the reaction SiHF2* → SiF2* + H* on Mo(110) by harmonic transition-state theory on rev-vdW-DF2 (remark: this method missed its lab check on barriers) → log₁₀ of the forward rate constant kf (s⁻¹) at 200 °C 12.9, log₁₀ of the forward rate constant kf (s⁻¹) at 300 °C 13.0, log₁₀ of the forward rate constant kf (s⁻¹) at 400 °C 13.0, log10 of the reverse reaction rate per site in s⁻¹ at unit coverages and 300 °C 11.5
the reaction RuO(CH3)F3* → RuOF3* + CH3* on Ru(0001) by harmonic transition-state theory on RPBE//rev-vdW-DF2 (remark: further bonds break past the saddle) → log₁₀ of the forward rate constant kf (s⁻¹) at 200 °C 8.2, log₁₀ of the forward rate constant kf (s⁻¹) at 300 °C 9.2, log₁₀ of the forward rate constant kf (s⁻¹) at 400 °C 9.9, log10 of the reverse reaction rate per site in s⁻¹ at unit coverages and 300 °C 3.6